DFT results

- Al3CuIr2Hf3 in No. 189, (10-10) face, film 18.6 angstroms in thickness: LDA D(E) averaged from about 0.2 eV below to about 0.2 eV above EF 0.511 states/eV per atom